Simulation summary

When Li substituting for Si in orthorhombic SiS2 (Ibam) (1 in 12) is calculated with r2SCAN meta-GGA (remark: doubtful: it includes the strain energy of another functional's geometry), the energy of substitution is 2.1 eV.